bilayer of H-WSTe (S-W-Te from the bottom) on MoSe2 in AbA AcA stacking, stacking order: bottom → top, anions: uppercase, in-plane lattices: strained to match / rev-vdW-DF2 (remark: not checked against measurements; sensitive to the choice of valence shells) / relative energy with respect to AbA BaB stacking: 74.29 meV per unit cell / van der Waals gap (distance between facing atomic planes): 3.657 Å
a bilayer of WSSe (S-W-Se from the bottom) on WSSe (Se-W-S from the bottom) in AbA AcA stacking, sites lettered from the bottom, anions in capitals / r2SCAN+rVV10 (remark: not checked against measurements) / relative energy with respect to AbA BaB stacking: 69.95 meV per unit cell / van der Waals gap (distance between facing atomic planes): 3.689 Å
bilayer of WSSe (Se-W-S from the bottom) on MoSSe (Se-Mo-S from the bottom) midway between AbA BaB and AbA CbC stacking, stacking order: bottom → top, anions: uppercase, in-plane lattices: strained to match / optB86b-vdW (remark: not checked against measurements; sensitive to the choice of valence shells) / relative energy with respect to AbA BaB stacking: 22.83 meV per unit cell / van der Waals gap (distance between facing atomic planes): 3.250 Å
bilayer of WSSe (S-W-Se from the bottom) on MoSe2 midway between AbA BaB and AbA CbC stacking, stacking order: bottom → top, anions: uppercase, in-plane lattices: strained to match / LDA (remark: not checked against measurements) / relative energy with respect to AbA BaB stacking: 28.04 meV per unit cell / van der Waals gap (distance between facing atomic planes): 3.150 Å / potential step (top vacuum minus bottom vacuum): 626.7 mV
bilayer of H-WSTe (S-W-Te from the bottom) on WSe2 with its upper layer shifted 5/6 of the cell's long diagonal from AbA AcA stacking, sites lettered from the bottom, anions in capitals, strained to a common lattice, AbA BaB is at 1/3 / r2SCAN+rVV10 (remark: not checked against measurements) / relative energy with respect to AbA BaB stacking: 49.35 meV per unit cell / van der Waals gap (distance between facing atomic planes): 3.518 Å / potential step (top vacuum minus bottom vacuum): 1409.7 mV
bilayer of WSSe (S-W-Se from the bottom) on WSe2 in AbA AcA stacking, stacking order: bottom → top, anions: uppercase, in-plane lattices: strained to match / optB86b-vdW (remark: not checked against measurements; sensitive to the choice of valence shells) / relative energy with respect to AbA BaB stacking: 70.87 meV per unit cell / van der Waals gap (distance between facing atomic planes): 3.685 Å